DFT results

When TlCdCsCl6 (#149) is calculated with DFT-PBEsol (remark: without LO-TO splitting), the maximum zone-center phonon frequency (no LO-TO splitting) is 242 cm⁻¹.
We ran DFT-PBEsol on ordered AgAl0.5Ga0.5O2 (#164) (superlattice, 1/1 stacking) and found that its total (electronic + ionic) dielectric constant is 11.0.
We ran DFT-r2SCAN on AlBPSb (#156) (+1% (0001) biaxial strain) and found that its a is 3.805 Å, its c-axis lattice parameter is 6.339 Å, its density ρ is 3.981 g cm⁻³, its average nearest-neighbor distance ⟨d_NN⟩ is 2.173 Å, its distance from boron to the closest atom in its first coordination shell is 2.000 Å and its maximum first-shell bond length around boron is 2.000 Å.
We ran PBEsol+D3(BJ) on Ge2N2O (#36) (+2% [010] uniaxial strain) and found that its calculated smallest direct gap is 2.915 eV.
When ordered Ge0.5Si2.5N4 (#216) (+1.6% [111] uniaxial strain) is calculated with DFT-PBEsol (remark: without LO-TO splitting), the maximum zone-center phonon frequency (no LO-TO splitting) is 944 cm⁻¹.
We ran r²SCAN+rVV10 on ordered Sr0.5Ca0.5ZrO3 (#26) and found that its formation enthalpy is -3.65 eV atom⁻¹.
When Mg3Ga (Pm-3m) is calculated with DFT-PBEsol (remark: without LO-TO splitting), the maximum zone-center phonon frequency (no LO-TO splitting) is 274 cm⁻¹.
When In2YTe2S2 (#8) (cell parameters taken from ScIn2Te2S2) is calculated with DFT-r2SCAN, the DOS near E_F (about ±0.2 eV) is 0.300 states/eV per atom.
When CuGa3As2Te2 (P-4m2) (-0.5% biaxial strain in the (110) plane) is calculated with DFT-r2SCAN, the lowest zone-center optical phonon frequency (negative if imaginary) is 50.11 cm⁻¹.
When ordered In0.4Ga0.6As0.8Sb0.2 (#160) (cell parameters taken from In2Ga3P4Sb) is calculated with DFT-r2SCAN, the average nearest-neighbor distance ⟨d_NN⟩ is 2.452 Å and the average distance from the As site to its 4 nearest neighbors is 2.494 Å.
We ran DFT (LDA) on AlIn3N3P (#156) and found that its DOS near E_F (about ±0.2 eV) is 0.090 states/eV per atom.
We ran MACE-MPA-0+D3(BJ) (machine-learned potential) on AgNCO (Cmcm) (remark: without LO-TO splitting) and found that its maximum zone-center phonon frequency (no LO-TO splitting) is 2036 cm⁻¹.